| compound | symmetry | case | theory | remark | result |
|---|---|---|---|---|---|
| TiCo6Al6 | Immm | +2% biaxial strain in the (001) plane | PBEsol | - | density of states within about 0.4 eV of the Fermi level 1.057 states/eV per atom; spin polarisation near the Fermi level -37.21 %; largest spin moment on one atom 0.836 μB; energy relative to the unstrained cell 8.478 meV/atom; mean in-plane stress, positive in tension 5.298 GPa |
| GeIn4STe6 | P-3m1 | - | LDA | - | density of states within about 0.4 eV of the Fermi level 0.382 states/eV per atom |
| Ti3W3CN5 | P3m1 | - | PBEsol | - | density of states within about 0.4 eV of the Fermi level 0.436 states/eV per atom |
| ZrCoGe | Pnma, no. 62 | -2% uniaxial deformation along [010] | HSE06 | - | density of states within about 0.4 eV of the Fermi level 0.453 states/eV per atom; energy relative to the unstrained cell 4.264 meV/atom; uniaxial stress, positive in tension -4.369 GPa |
| NbW3S3Se5 | P3m1, no. 156 | - | GFN1-xTB (tight binding) | doubtful: it relaxed to a cell whose proportions differ from the given one's by over 8% | density of states within about 0.4 eV of the Fermi level 0.381 states/eV per atom |
| Sc4SbS2 | Cmcm, no. 63 | (001) in-plane biaxial strain of -1.5% | r2SCAN | - | density of states within about 0.4 eV of the Fermi level 0.535 states/eV per atom; energy relative to the unstrained cell 4.255 meV/atom; mean in-plane stress, positive in tension -2.281 GPa |
| Sn3Sb2Se6 | P-31m | - | PBEsol | - | density of states within about 0.4 eV of the Fermi level 0.185 states/eV per atom |
| Sc2Pt8P | P4/mmm, no. 123 | 4.5 GPa | LDA | - | density of states within about 0.4 eV of the Fermi level 0.379 states/eV per atom |
| Sr2CaMgCu4Sb4 | C2/m, no. 12 | (001) in-plane biaxial strain of -0.5% | HSE06 | - | density of states within about 0.4 eV of the Fermi level 0.053 states/eV per atom |
| YNiS3 | Pnma, no. 62 | -3% biaxial (001) strain at constant perpendicular cell length | SOGGA | - | density of states within about 0.4 eV of the Fermi level 0.458 states/eV per atom |
| Ta3NbCo8Ga4 | Pm-3m | spins alternating (111) planes | MS-B86bl | - | density of states within about 0.4 eV of the Fermi level 0.990 states/eV per atom; largest spin moment on one atom 0.524 μB |
| Fe2Ru9Ag | P4/mmm | - | rMS-RPBEl | - | density of states within about 0.4 eV of the Fermi level 1.083 states/eV per atom; spin polarisation near the Fermi level 0.61 %; largest spin moment on one atom 2.277 μB |
| Ag2C3S3 | P-1, no. 2 | - | r2SCAN | - | density of states within about 0.4 eV of the Fermi level 0.177 states/eV per atom |
| VMoNi14 | Imm2 | - | PBEsol | - | density of states within about 0.4 eV of the Fermi level 1.511 states/eV per atom |
| tungsten pentoxide | C2/c, no. 15 | - | r²SCAN+SOC | - | density of states within about 0.4 eV of the Fermi level 0.347 states/eV per atom |
| W2Sn3S3Se7 | P3m1, no. 156 | - | LDA | - | density of states within about 0.4 eV of the Fermi level 0.321 states/eV per atom |
| HfMoSi | Pnma, no. 62 | - | r2SCAN | - | density of states within about 0.4 eV of the Fermi level 0.410 states/eV per atom |
| Ti7Fe4Co2 | C2/m | at 12 GPa | PBEsol | - | density of states within about 0.4 eV of the Fermi level 1.186 states/eV per atom; spin polarisation near the Fermi level -6.65 %; largest spin moment on one atom 0.525 μB |
| Fe2BC3 | Fmm2, no. 42 | - | PBEsol | - | density of states within about 0.4 eV of the Fermi level 0.458 states/eV per atom; spin polarisation near the Fermi level -43.07 %; largest spin moment on one atom 2.005 μB |
| Sn2C11Si | R3m, no. 160 | - | r2SCAN | doubtful | density of states within about 0.4 eV of the Fermi level 0.064 states/eV per atom |
| CaLaPt2Ni6B2 | P6/mmm, no. 191 | +2% biaxial (0001) strain at constant perpendicular cell length | WC | - | density of states within about 0.4 eV of the Fermi level 0.495 states/eV per atom; energy relative to the unstrained cell 11.68 meV/atom; mean in-plane stress, positive in tension 7.009 GPa |
| ordered AgSn0.5Ge0.5SiP3 | P1, no. 1 | ordered P1 structure with 57% unlike-atom pairs | LDA | - | density of states within about 0.4 eV of the Fermi level 0.163 states/eV per atom |
| IrPdNi4Ge4Si2 | I4mm | +0.8% biaxial strain in the (100) plane | r2SCAN | - | density of states within about 0.4 eV of the Fermi level 0.455 states/eV per atom; energy relative to the unstrained cell 1.329 meV/atom; mean in-plane stress, positive in tension 1.923 GPa |
| Au2CuAlTe4 | Aem2, no. 39 | 0.5 GPa | r2SCAN | - | density of states within about 0.4 eV of the Fermi level 0.515 states/eV per atom |